First-principles data

In$_3$Ga$_3$PSb$_5$ (Pmm2), -3.6% (001) biaxial strain, out-of-plane dimension fixed / N12-SX / mean density of states in a window of roughly ±0.4 eV centred on E$_F$: 0.308 states/eV per atom
MoSi$_7$C$_8$ (P3m1) / r2SCAN / mean density of states in a window of roughly ±0.4 eV centred on E$_F$: 0.114 states/eV per atom
YRh$_2$Si$_2$ (I4/mmm) / r2SCAN / mean density of states in a window of roughly ±0.4 eV centred on E$_F$: 0.420 states/eV per atom / maximum phonon frequency at Γ (simulation cell): 438.0 cm⁻¹
Zr$_3$Pd$_2$Ni$_2$Bi$_2$As$_2$ (Pm) / r2SCAN / mean density of states in a window of roughly ±0.4 eV centred on E$_F$: 0.373 states/eV per atom
Ca$_5$Ir$_3$S$_{12}$ (P$\bar{6}$2m) / HSE06 / mean density of states in a window of roughly ±0.4 eV centred on E$_F$: 0.422 states/eV per atom
Ni$_5$AuCu$_4$Bi$_2$ (Cm) / r2SCAN / mean density of states in a window of roughly ±0.4 eV centred on E$_F$: 0.588 states/eV per atom
Pb5S6 (C2/m), on the lattice of Sn5S6 / PBEsol / mean density of states in a window of roughly ±0.4 eV centred on E$_F$: 0.427 states/eV per atom
Y$_3$Cu$_4$Ge$_4$ (Immm) / vdW-DF-cx / mean density of states in a window of roughly ±0.4 eV centred on E$_F$: 0.244 states/eV per atom
WHfSSe$_2$Te (P3m1) / rev-vdW-DF2 / mean density of states in a window of roughly ±0.4 eV centred on E$_F$: 0.306 states/eV per atom
Hf$_3$NbRh$_{12}$ (Im$\bar{3}$m), 8 GPa / PBEsol / mean density of states in a window of roughly ±0.4 eV centred on E$_F$: 0.785 states/eV per atom
Sc4GeTe3 (Cmmm), Cmmm order / r2SCAN-L / mean density of states in a window of roughly ±0.4 eV centred on E$_F$: 0.532 states/eV per atom
Ta$_2$TiMo$_9$ (Immm) / TM / mean density of states in a window of roughly ±0.4 eV centred on E$_F$: 0.556 states/eV per atom